First-principles data

Nb2Ru3In(110) (space group P4/mmm), film 9.0 angstroms in thickness by HSE06 hybrid DFT (remark: doubtful: it includes the strain energy of another functional's geometry) → surface energy σ 1.82 J m-2
CoNi4Cu(101) (space group P4/mmm), film 7.2 angstroms in thickness by HSE06 hybrid DFT (remark: doubtful: it includes the strain energy of another functional's geometry) → surface energy σ 1.39 J m-2